Computed values

| Compound | Space group | Case | Method | Remark | Residual resistivity [μΩ cm] | Residual resistivity per defect concentration [μΩ cm per % of sites] |
|---|---|---|---|---|---|---|
| Mo | Im-3m | randomly placed W atoms on Mo sites, 25.0 per 100 lattice sites, atoms at rest, averaged over directions | LDA + Kubo-Greenwood on PBEsol geometries | the extrapolation to zero broadening is over 20% unsure; spin-orbit coupling, which is left out, would probably raise it | 0.99 | 0.040 |